Computed values

HSEsol gives weberite strontium pyroantimonate a mean atomic volume of 13.3 Å^3/atom.